sinoite (disilicon dinitride oxide), point defect P_{O} by r2SCAN -> local moment on the P atom (charge 0, in its PAW sphere) 0.36 μB
CdI2-type hafnium(IV) sulfide, point defect P_{S} by r²SCAN+rVV10 (remark: this charge state isn't settled) -> local moment on the P atom (charge 0, in its PAW sphere) 0.28 μB